Computed values

Crystal & Method & Remark & Thermodynamic threshold (T = 0 K) [eV] \\
\hline
gas-phase ion-pair formation e⁻ + GeH3(NEt2) → GeH3⁻ + NEt2⁺ (rearranged) + e⁻ & r²SCAN-D4//ωB97X-D3(BJ) & not checked against measurements & 6.34 \\